DFT results

HSE06 (relaxed in HSE06) gives interstitial H in amorphous InGaZnO4 of low density (4.75 g/cm³) (remark: a learned potential made the glass; not checked against measurements; in r2SCAN it would probably ionise first at some sites) a standard deviation over sites of the lowest single-hop barrier (charge -1, H moves among the metals) of 0.34 eV.